First-principles data

Formula & Symmetry & System & Method & Remark & γ_surf [J/m^2] \\
\hline
Pd13Al2 (51-2) surface & #12 & - & DFT (r2SCAN) & - & 1.52 \\
Hf3Al3N (110) surface & #227 & - & DFT (r2SCAN) & - & 1.93 \\
La2Pd4Al3 (10-1) surface & #12 & - & DFT (r2SCAN) & perhaps lowered by a distortion & 0.82 \\
CaLaCu4 (011) surface & #44 & - & DFT (r2SCAN) & - & 0.80 \\
spinel magnesium scandium selenide (100) surface & - & - & r2SCAN+rVV10 & - & 0.66 \\
Sc3ZrO (201) surface & #8 & - & r2SCAN+rVV10 & - & 1.62 \\
Li2ZrO3 (lithium metazirconate) & #12 & (001)-oriented surface & DFT (r2SCAN) & may be polar & 2.62 \\
Cd2SeS (210) surface & #33 & - & DFT (r2SCAN) & - & 0.37 \\
HgZn3S4 & I-42m & (102) surface & r2SCAN+rVV10 & - & 0.59 \\
MnFe4Ga (11-1) surface & #2 & - & DFT (r2SCAN) & - & 2.13 \\
TmAu4 (121) surface & #87 & - & DFT (r2SCAN) & - & 1.12 \\
CsLu2CuSe4 (131) surface & #63 & - & DFT (r2SCAN) & - & 0.47 \\